zinc cadmium rhodium oxide (ZnCdRh<sub>4</sub>O<sub>8</sub>) [F-43m, #216]
functional: LDA
Hill shear modulus: 47.04 GPa
VRH-averaged elastic modulus E: 131.6 GPa
maximum zone-centre vibrational frequency of the computational cell: 683.4 1/cm
mixing energy relative to ZnRh<sub>2</sub>O<sub>4</sub> and CdRh<sub>2</sub>O<sub>4</sub> in the Fd-3m structure: 13.82 meV per atom
Poisson's ratio (Voigt–Reuss–Hill average): 0.398
polycrystalline longitudinal elastic wave velocity v<sub>l</sub>: 6.060 km/s

intermetallic Mg<sub>17</sub>La<sub>2</sub> [P6<sub>3</sub>/mmc, #194], neutral lanthanum monovacancy (VLa) (18-fold site), 38-atom cell, La-rich
functional: PET-MAD-S 1.6 (machine-learned potential)
E<sub>f</sub>: 2.73 eV

hafnium tantalum telluride (HfTaTe<sub>4</sub>) [P2/m, #10], nanosheet, 1 layer
functional: LDA
electron work function: 4.59 eV

AlAg [P4/mmm]
functional: revPBE
theoretical band gap: 0.00 eV

intermetallic CoFe [Cmmm, #65], (010) facet, 4.0 Å film
functional: RPBE
remark: doubtful: it includes the strain energy of another functional's geometry
specific surface energy: 2.23 J/m^2

zirconium tin sulfide (ZrSn<sub>3</sub>S<sub>8</sub>) [P-3m1, #164]
functional: PBE+D3(BJ)
ΔE<sub>f</sub>: -0.78 eV/atom

ZrTiSe4, sheet
functional: SevenNet-0 (machine-learned potential)
ΔE<sub>f</sub>: -1.22 eV/atom

carbon, nanosheet
functional: r2SCAN
electron work function: 4.27 eV